First-principles data

According to r2SCAN+U, SrMgCoF6 [P-31c] has a F_vib including zero-point energy at 50 K of 49 meV atom⁻¹, a F_vib including zero-point energy at 100 K of 47 meV atom⁻¹, a F_vib including zero-point energy at 200 K of 34 meV atom⁻¹, a F_vib including zero-point energy at 298 K of 13 meV atom⁻¹, a F_vib including zero-point energy at 600 K of -92 meV atom⁻¹ and a F_vib including zero-point energy at 1000 K of -289 meV atom⁻¹.